Computed values

ZnPbF6 (space group P4/mmm) was studied in r²SCAN+rVV10 (remark: doubtful), where its DOS within ~0.2 eV of EF equals 0.287 states/eV per atom. Within LAK, Li2TaVO6 (space group R3) (on the lattice of Li2TaNbO6) is found to have a calculated min. direct gap of 2.920 eV.